First-principles data

cadmium germanium nitride (CdGeN2) (space group R3m, No. 160), cell parameters taken from ZnGeN2 | DFT-LDA | density of electronic states g(E) within roughly 0.2 eV on either side of the Fermi level 0.089 states/eV per atom
W3V (space group Cmcm), on the lattice of Nb3V | HSE06 hybrid DFT | density of electronic states g(E) within roughly 0.2 eV on either side of the Fermi level 0.355 states/eV per atom
Sc3FeO (space group Pm-3m), -0.5% biaxial strain in the (111) plane | SOGGA11 | density of electronic states g(E) within roughly 0.2 eV on either side of the Fermi level 1.195 states/eV per atom | electron spin polarization in an energy window around E_F 19.72 % | highest spin moment of any atom 2.141 μB | strain energy per atom 0.798 meV/atom | average in-plane normal stress (+ tensile, − compressive) -0.974 GPa
Zr2YN3 (space group I4/mmm, No. 139), under biaxial strain of +0.5% in the (001) plane | HSE06 hybrid DFT | density of electronic states g(E) within roughly 0.2 eV on either side of the Fermi level 0.201 states/eV per atom | strain energy per atom 1.037 meV/atom | average in-plane normal stress (+ tensile, − compressive) 2.567 GPa
Ta2Mo2C3 (space group C2/m, No. 12) | optB86b-vdW | density of electronic states g(E) within roughly 0.2 eV on either side of the Fermi level 0.417 states/eV per atom
FeNiSe2 (space group P-4m2, No. 115) | r²SCAN-L (remark: not the ground state) | density of electronic states g(E) within roughly 0.2 eV on either side of the Fermi level 0.960 states/eV per atom | average v_F 2.720 10⁵ m/s | electron spin polarization in an energy window around E_F 3.31 % | highest spin moment of any atom 2.735 μB
Rh3NbGe2 (space group P4/mmm, No. 123) | LAK | density of electronic states g(E) within roughly 0.2 eV on either side of the Fermi level 0.767 states/eV per atom
Ni2CuSn (space group I4/mmm) | SCAN | density of electronic states g(E) within roughly 0.2 eV on either side of the Fermi level 0.571 states/eV per atom | average v_F 5.234 10⁵ m/s
CuAl2-type CuIn2, strained +3% in shear between [001] and [100] | HSE06 hybrid DFT | density of electronic states g(E) within roughly 0.2 eV on either side of the Fermi level 0.273 states/eV per atom | strain energy per atom 2.010 meV/atom | shear stress τ 0.744 GPa
InPt2Mg3 (space group P4/mmm, No. 123) | DFT-LDA | density of electronic states g(E) within roughly 0.2 eV on either side of the Fermi level 0.258 states/eV per atom | polycrystalline shear modulus in the Voigt-Reuss-Hill approximation 40.39 GPa | polycrystalline Young's modulus (Hill) 104.8 GPa | elastic stiffness constant C11 194.7 GPa | elastic stiffness constant C12 34.49 GPa | elastic stiffness constant C13 54.06 GPa
PtNiGeSi (space group Pmc21) | HISS | density of electronic states g(E) within roughly 0.2 eV on either side of the Fermi level 0.158 states/eV per atom
SnGaSb (space group P-3m1, No. 164), [1-100] axis strained uniaxially by +3% | r2SCAN meta-GGA | density of electronic states g(E) within roughly 0.2 eV on either side of the Fermi level 0.022 states/eV per atom | strain energy per atom 6.032 meV/atom | axial stress under uniaxial loading (tensile positive) 2.032 GPa
Al5CuTi2 (space group Cmmm, No. 65) | optB88-vdW | density of electronic states g(E) within roughly 0.2 eV on either side of the Fermi level 0.343 states/eV per atom
Zn2Pd3Mo (space group P4/mmm, No. 123) | DFT (PBEsol) | density of electronic states g(E) within roughly 0.2 eV on either side of the Fermi level 0.505 states/eV per atom | polycrystalline shear modulus in the Voigt-Reuss-Hill approximation 82.04 GPa | polycrystalline Young's modulus (Hill) 215.8 GPa | elastic stiffness constant C11 339.7 GPa | elastic stiffness constant C12 92.48 GPa | elastic stiffness constant C13 162.8 GPa
In2GeS (space group R-3m) | DFT (PBEsol) | density of electronic states g(E) within roughly 0.2 eV on either side of the Fermi level 0.410 states/eV per atom | average v_F 8.401 10⁵ m/s
Mg6AlGa (space group P4/mmm), on the lattice of Mg6AlSn | OFR2 | density of electronic states g(E) within roughly 0.2 eV on either side of the Fermi level 0.427 states/eV per atom